First-principles data

Compound  Space group  Case  Method  Nearest-neighbour Re–P distance, charge state -1 [Å]  Δr(Re) from the lattice site, q = -1 [Å]
tetragonal ordered In0.5Al0.5P  P-4m2, #115  substitutional Re impurity at the In site  r2SCAN  2.33  0.02